Computed values

Q: What does r2SCAN meta-GGA give for Pd5Al (Pmmn, no. 59)?
A: The elastic Debye temperature is 271.9 K.

Q: What does GGA-PBEsol give for KHSe (P21/m, no. 11) (in the unit cell of RbHSe)?
A: The elastic Debye temperature is 130.2 K.

Q: What does DFT-LDA give for NaCl-type neptunium monosulfide?
A: The elastic Debye temperature is 274.4 K.

Q: What does vdW-DF-C09 give for CsPbSb (P63mc)?
A: The elastic Debye temperature is 131.0 K.